Calculated properties

Task: estimate the MACE-MPA-0 (machine-learned potential) result for Zn substituting for Al (site 2 of 2) in InGaAl2Sb4 [P1] (1 in 8).
Answer: energy of substitution 0.1 eV

Task: estimate the MACE-MPA-0 (machine-learned potential) result for Al3 Ni2 Pd1 Y3 [P-6, No. 174].
Answer: compression modulus 79 GPa